According to DFT-PBEsol, orthorhombic In2Ga6As6BiP [Imm2] has a volume of 25 Å³/atom.
At the DFT (LDA) level, a Se_Br center in rhombohedral Ag2BrI [R3m] (1 out of 7) (remark: doubtful: the moment doesn't fit the electron count, so bands are partly filled on this k-mesh) shows a calculated widest gap near the Fermi level of 0.755 eV and a calculated gap between filled and empty levels of 0.000 eV.
At the DFT (r2SCAN) level, a tetragonal AgLaSb2(100) slab [P4/nmm] (4.4 Å thick film) shows a density of states within about 0.2 eV of the Fermi level of 0.340 states/eV per atom.
At the DFT-PBEsol level, a V_Al× center (next to 8 Al and 4 W) in tetragonal Al6WNb [P4/mmm] (32-atom cell, chemical potentials of the pure elements) shows a formation energy of 0.5 eV.
According to hybrid DFT (HSE06), the (101) surface of Ba3Sc2O6 [I4/mmm] (12.1 Å film) has a calculated smallest direct gap of 3.950 eV.
At the DFT (r2SCAN) level, monoclinic Ru2GeSi [P21] (remark: doubtful: the gap is so narrow that the bands may be inverted) shows a mean electron effective mass of 1.16 m_e.
According to DFT-PBEsol, the (110) surface of TaNbC2 [P4/mmm] (6.6 Å film) (remark: doubtful: it includes the strain energy of another functional's geometry) has a surface energy of 1.7 J/m2.
At the DFT-PBE level, a V_Se× center in orthorhombic HgZnSeTe [Pmm2] (biaxially strained by +0.5% in the (100) plane (tetragonal {100}), cell of 32 atoms, relative to the elemental phases) shows a formation energy of 1.8 eV.
According to DFT (LDA), a trigonal CdMgSe2(11-20) slab [P3m1] (6.4 Å thick film) has a calculated smallest direct gap of 2.258 eV.
According to DFT (r2SCAN), cubic Zr3HfC4 [Pm-3m] has a density of states within about 0.4 eV of the Fermi level of 0.131 states/eV per atom.
According to DFT-PBE, a V_Al× center (3-fold site) in rhombohedral Al4Ni [R-3m] (supercell of 35 atoms) has a mean outward shift of the defect site's first shell of neighbours of 0.037 Å and a largest shift of a host atom of 0.053 Å.
According to DFT-PBE, a neutral La vacancy (site 1 of 2) in La3Al2GaO9 [P-3m1] (45-atom cell) (remark: doubtful) has a net spin moment of the cell of 0.244 μB and a largest spin moment on one atom of 0.018 μB.